formula; space group; theory; density of electronic states at εF [per eV per atom]
MnCo5Ga4; P4/mmm; r2SCAN; 0.35